We ran DFT-HSE06 on Mg substituting for Hf in ferroelectric orthorhombic HfO2 (charge-state-specific ground-state geometry) (remark: not checked against measurements) and found that its P_min (q = -2, EF at VBM), lowest principal value of the elastic dipole tensor Pij (P > 0 for expansion) is -0.5 eV, its middle eigenvalue of the elastic dipole tensor, charge state -2, EF at the valence band maximum (positive for lattice expansion) is 4.8 eV and its largest principal value of the elastic dipole tensor in charge state -2 with the Fermi level at the VBM (positive for lattice expansion) is 6.7 eV.
We ran PBEsol ΔSCF on r²SCAN+rVV10 geometries on a Si atom (bonded to 2 H and 2 I) of intact adsorbed SiH2I2 on Mo(110)-(2×1)-O (θ = 1/2, 3-fold hollow sites) (coverage = 0.89/nm2) (remark: not checked against measurements; at best metastable, as a reacted form is lower) and found that its Si 2p3/2 core-level shift (CLS) referenced to Si with 2 H and 2 I neighbors in the free SiH2I2 molecule, with the adsorbate-free substrate's work function added is -1.50 eV.
We ran LAK on r²SCAN geometries on a Ga atom (neighbours O at 1.82, 1.82 and 1.83 Å; nearest metal Zn at 2.84 Å; 1.92 Å from the defect) with the most spin in its sphere at an O vacancy (charge +1; the missing O was bonded to 2 Ga and 1 Zn; nearest metals Ga at 1.8 Å, Ga at 1.9 Å, Zn at 2.7 Å, Ga at 3.5 Å and Zn at 3.6 Å) in a-InGaZnO (In:Ga:Zn = 1:3:2) (remark: not checked against measurements; a learned potential made the glass; the isotropic part lacks core polarization; this form is never the stable one in HSE06) and found that its isotropic hyperfine parameter for ⁶⁹Ga is 943 MHz, its ⁶⁹Ga hyperfine tensor eigenvalue closest to zero is 884 MHz, its ⁶⁹Ga HFC tensor principal value of intermediate magnitude is 890 MHz and its largest-magnitude principal component of the gallium-69 hyperfine interaction is 1056 MHz.
When wurtzite GaN with Be on 4.17% of the cation sites and Sn on 4.17% of the cation sites (stress-free, one quasi-random Ga44Be2Sn2N48 cell) is calculated with r²SCAN+rVV10 (remark: this method missed its lab check), the ordinary component of the high-frequency dielectric tensor, E ⊥ c is 5.45 and the electronic dielectric constant along [0001] is 5.63.
We ran PBEsol on HSE06 geometries on a Tc interstitial in c-Si (charge -1, spin 1, about Td symmetry, nucleus: Si with 4 Si at 2.35 to 2.36 Å, 8.17 Å from the atom with the most spin, mean of 12 alike) (remark: sensitive to the k-mesh; the isotropic part lacks core polarization) and found that its isotropic hyperfine interaction with the ²⁹Si nucleus is -3.75 MHz and its A_dip(²⁹Si) (A∥ = A_iso + 2A_dip) is -0.22 MHz.
We ran LAK on r²SCAN geometries on a Zn atom (bonded to 4 O; 3.61 Å from the defect) at interstitial H (charge -1; as a hydroxyl; nearest metals Zn at 2.4 Å, Zn at 2.4 Å, Zn at 2.5 Å, Ga at 2.8 Å and In at 3.0 Å) in amorphous In-Ga-Zn oxide (In:Ga:Zn = 1:1:2) (remark: such values missed their lab check; a learned potential made the glass; it may ionize in a larger cell; metals trap two of the electrons, and in HSE06 such forms are almost never as stable as charge +1) and found that its ⁶⁷Zn NMR quadrupolar coupling parameter C_Q is 13.5 MHz.
When Mn substituting for Si in 4H-CSi (P6_3mc, hexagonal) (quasi-cubic Si site, spin moment 3 μB in charge state 0 and 4 μB in charge state -1) is calculated with DFT-HSE06 (remark: such values missed their lab check), the FWHM at 0 K of the luminescence from electron capture by a centre of charge 0 is 0.42 eV and the full width at half maximum of the emission band at 0 K for hole capture at charge -1 is 0.38 eV.
When polar Pca2₁ orthorhombic Hf0.5Zr0.5O2 ((001) thin film, in-plane biaxial strain +1%, one Hf16Zr16O64 quasirandom supercell, homogeneous ferroelectric switching with the path passing through the tetragonal polymorph) is calculated with DFT-r2SCAN (remark: the same calculation in r2SCAN+rVV10 missed its lab check; real films switch at far lower fields), the Ec (intrinsic, max. path slope, forward) is 10.5 MV/cm and the intrinsic coercive field from the maximum slope of the switching path, backward is 10.5 MV/cm.